First-principles data

| Formula | Symmetry | Theory | Result |
|---|---|---|---|
| HfCo2RuB | P4/mmm, #123 | r2SCAN | mean Bader charge (Hf) 1.74 e; mean Bader charge (Co) -0.28 e; mean Bader charge (Ru) -0.76 e; mean Bader charge (B) -0.43 e |
| CsNaMoO4·2H2O | P2_12_12_1, #19 | r2SCAN | energy above hull 0.0 meV/atom; cohesive energy 4.31 eV/atom; density 3.14 g/cm³ |
| RaGa2Se4 | Cccm | r²SCAN+rVV10 | mean Bader basin volume (Ra) 31.9 Å³; mean Bader basin volume (Ga) 14.1 Å³; mean Bader basin volume (Se) 36.3 Å³ |
| Pb2ZnNiO6 | R3 | r²SCAN+U | nearest neighbours (Zn–O) 2.03 Å; nearest neighbours (Ni–O) 2.05 Å; nearest neighbours (Pb–O) 2.13 Å |